Computed values

formula	system	method	remark	principal HFCC A(⁷⁵As), smallest in magnitude [MHz]	intermediate-magnitude principal value of the ⁷⁵As hyperfine tensor [MHz]	arsenic-75 hyperfine tensor eigenvalue with the largest absolute value [MHz]
zinc blende GaAs	gallium-site iridium, charge 0, spin 1, about Cs symmetry, nucleus: As with 1 Ir at 2.40 Å and 3 Ga at 2.45 to 2.49 Å, 2.4 Å from the atom with the most spin, mean of 2 alike	HSE	the ground state is unsure; the isotropic part lacks core polarization; in a test radical the isotropic part was over 25% off the all-electron value	42.7	48.4	92.4